First-principles data

We ran r2SCAN on HSE06 geometries on N(O)-V(O) in sinoite (Si2N2O) (charge 0, spin 1/2, about Cs symmetry, nucleus: Si with 3 N at 1.75 to 1.77 Å, 3.02 Å from the atom with the most spin, mean of 2 alike) (remark: the isotropic part lacks core polarization) and found that its isotropic HFCC of ²⁹Si is 3.54 MHz and its A_dip(²⁹Si) (A∥ = A_iso + 2A_dip) is -0.50 MHz.

When Ge on Si's site next to interstitial C in diamond cubic Si (space group Fd-3m) (charge -1, spin 1/2, about Cs symmetry, nucleus: Si with 1 C at 1.80 Å and 3 Si at 2.32 to 2.44 Å, 2.72 Å from the atom with the most spin) is calculated with DFT-HSE06 (remark: the isotropic part lacks core polarization), the weakest principal silicon-29 hyperfine coupling is -47.7 MHz, the ²⁹Si principal hyperfine coupling constant (intermediate in magnitude) is -48.0 MHz and the ²⁹Si HF tensor principal value Aii (largest in magnitude) is -50.2 MHz.

When the gas-phase reaction SiH3N(CH3)2 → HN(CH3)2 + SiH2 is calculated with rev-vdW-DF2//PBE0-D3(BJ) (remark: not checked against measurements), the ΔH_rxn at 298 K is 267.9 kJ/mol.

When Cl on S's site next to interstitial H in 2H-MoS2 (space group P63/mmc) (2H polytype, at the measured lattice, charge 0, Cs symmetry, local vibrational mode: the 2nd highest of 5, a bend or wag of H across its bonds to Mo and Cl) is calculated with RPBE, the harmonic frequency is 703 1/cm.